| Crystal | System | Theory | Result |
|---|---|---|---|
| hydroxyl-covered β-Ga2O3(010) surface bearing 5.8 terminal and 5.8 bridging OH groups nm⁻² | reaction O-H* + O-ZnEt* → (O)2Zn* + C2H6 (later ligand exchange; following O-H* + ZnEt2 → O-ZnEt* + C2H6; the grafted Zn is bonded to one O and two OH of the surface), lateral cell area of 1.37 nm² | r²SCAN+rVV10 | R(H-C) in the transition-state geometry, new bond 1.52 angstrom; R(Zn-O) in the transition-state geometry, new bond 2.39 angstrom; transition-state interatomic distance of the O–H bond broken in the reaction 1.16 angstrom; transition-state interatomic distance of the Zn–C bond broken in the reaction 2.14 angstrom; minimum possible magnitude of the imaginary frequency at the saddle point 890 cm-1 |
| bare W(110) | reaction Et* + H* → C2H6 (ligand's removal by adsorbed hydrogen; following C2H6 → Et* + H*), 1.13 nm² cell | r²SCAN+rVV10 | R(H-C) in the transition-state geometry, new bond 1.51 angstrom; length of the shortest of 3 scissile H–W bonds in the TS geometry 2.16 angstrom; TS bond length r(H–W), longest of 3 bonds broken in the reaction 4.30 angstrom; length of the shortest of 4 scissile C–W bonds in the TS geometry 2.39 angstrom; TS bond length r(C–W), longest of 4 bonds broken in the reaction 3.86 angstrom; minimum possible magnitude of the imaginary frequency at the saddle point 1089 cm-1 |